Simulation summary

Task: estimate the r²SCAN with HSE06 band edges result for Se on the N site in Zr2N2Se in P6_3/mmc, hexagonal.
Answer: transition level above valence band (+1/0) 1.14 eV and transition level below conduction band (+1/0) 0.01 eV